Computed values

## hexagonal close-packed Ni
DFT (PBEsol) results
remark: without LO-TO splitting
highest optical phonon frequency at Γ: 309 1/cm

## ScBiAl2O6 in R3
MACE-MPA-0 (machine-learned potential) results
remark: without LO-TO splitting
highest optical phonon frequency at Γ: 705 1/cm